Calculated properties

1. GeTaTi2 in P4/mmm, (110) face, 4.7-Å-thick slab: r2SCAN surface energy 1.94 J/m2
2. V4C3 in R-3m, (11-20) surface, 4.3 Å film: LDA work function 4.02 eV
3. Ga2IrRuSr in I-4m2, (100) face, 6.4-Å-thick slab: MS1 work function 3.87 eV
4. B3InN4 in P3m1, neutral boron interstitial (B_i), pure-element reservoirs, 32-atom supercell: r²SCAN+D4 formation energy 0.62 eV